Task: estimate the AM05 result for MgTi3Ru4 (R-3m).
Answer: N(E) within ~0.2 eV of EF 0.693 states/eV per atom

Q: What does DFT (r2SCAN) give for CoPdGe2Si2 (R-3m) (on the lattice of RuPdGe2Si2)?
A: The N(E) within ~0.2 eV of EF is 0.276 states/eV per atom.

Q: What does DFT (r2SCAN) give for Ti2Co3Mg2 (R3m) (on the lattice of Ti2Co3Al2)?
A: The N(E) within ~0.2 eV of EF is 0.543 states/eV per atom, the DOS spin polarization near EF is -1.59 % and the max. atomic spin moment ms is 1.518 μ_B.

Q: What does mBEEF give for AlTaNi2 (P4/mmm)?
A: The N(E) within ~0.2 eV of EF is 0.656 states/eV per atom.

Task: estimate the r2SCAN+rVV10 result for Sc2NiVO6 (R3).
Answer: N(E) within ~0.2 eV of EF 0.422 states/eV per atom, DOS spin polarization near EF 100 % and max. atomic spin moment ms 1.622 μ_B

Q: What does hybrid DFT (HSE06) give for Ti6O (P-31m) (+2% uniaxial strain along [0001])?
A: The N(E) within ~0.2 eV of EF is 0.477 states/eV per atom.

Task: estimate the hybrid DFT (HSE06) result for Ti3Pt (Pm-3m).
Answer: N(E) within ~0.2 eV of EF 0.706 states/eV per atom and mean magnitude of the group velocity on the Fermi surface 2.821 10⁵ m/s

Task: estimate the BLYP result for Cu6In2BiSb (P-6m2) (remark: doubtful: the k-mesh, or the interpolation on it, may be too coarse).
Answer: N(E) within ~0.2 eV of EF 0.420 states/eV per atom

Q: What does optB88-vdW give for Ti2Cu3 (I4/mmm)?
A: The N(E) within ~0.2 eV of EF is 0.862 states/eV per atom, the DOS spin polarization near EF is -7.38 % and the max. atomic spin moment ms is 0.303 μ_B.

Q: What does HISS give for ScTe (scandium monotelluride) (P63/mmc) (-0.75% biaxial strain in the (10-10) plane) (remark: doubtful: the k-mesh, or the interpolation on it, may be too coarse)?
A: The N(E) within ~0.2 eV of EF is 0.434 states/eV per atom.

Task: estimate the hybrid DFT (HSE06) result for LiPt4PdSb (P4/mmm).
Answer: N(E) within ~0.2 eV of EF 0.374 states/eV per atom

Task: estimate the TM result for AgSnGe2Te4 (P2/m) (+1.5% uniaxial strain along [010], other dimensions held).
Answer: N(E) within ~0.2 eV of EF 0.465 states/eV per atom

Q: What does EV93 give for NiIr2Se4 (C2/m) (-2.4% uniaxial strain along [001])?
A: The N(E) within ~0.2 eV of EF is 0.738 states/eV per atom.

Q: What does DFT (PBEsol) give for Cd2LaNi (Cmcm)?
A: The N(E) within ~0.2 eV of EF is 0.486 states/eV per atom.

Q: What does HSE12s give for epsilon-titanium(II) oxide?
A: The N(E) within ~0.2 eV of EF is 0.064 states/eV per atom.

Task: estimate the hybrid DFT (HSE06) result for Sc4AuAg2Cd (R-3m) (+3% uniaxial strain along [0001], other dimensions held).
Answer: N(E) within ~0.2 eV of EF 0.558 states/eV per atom